Calculated properties

When a single W adatom on Al(111) with W in a quarter of its top layer is calculated with r2SCAN+rVV10 (remark: the adatom is partly embedded, or the surface buckles under it; the added element's arrangement is assumed), the distance to the nearest W atom (at its lowest site) is 2.37 Å, the height above the clean surface's outermost atom (at its lowest site) is 1.06 Å and the magnitude of its Hirshfeld spin moment (at its lowest site) is 0.93 μB. When a single fluorine atom on the (100) face of tungsten is calculated with r2SCAN+rVV10 (remark: the slab's magnetism may be an artefact), the distance to the nearest W atom (at the easiest hop's saddle) is 1.94 Å, the height above the clean surface's outermost atom (at the easiest hop's saddle) is 1.84 Å, the Bader charge (at the easiest hop's saddle) is -0.72 e and the magnitude of its Hirshfeld spin moment (at the easiest hop's saddle) is 0.00 μB.